DFT results

crystal & symmetry & case & method & remark & result \\
\hline
monoclinic RhPt$_8$Pd$_2$ & C2/m & - & WC & - & DOS within ~0.4 eV of E$_F$ 1.581 states/eV per atom \\
orthorhombic Co$_3$Si(100) & Pmmn & 7.9 Å film & DFT-PBEsol & - & workfunction 5.02 eV \\
orthorhombic VMo$_{11}$(001) & Immm & 6.6 Å film & DFT-r2SCAN & - & theoretical electronic band gap 0.00 eV \\
rhombohedral In$_7$GaAs$_5$Sb$_3$ & R3m & neutral V$_\text{Sb}$ (site 1 of 3), 48-atom cell, from the pure elements & r2SCAN+D4 & doubtful: it includes the strain energy of another functional's geometry & formation energy 2.11 eV \\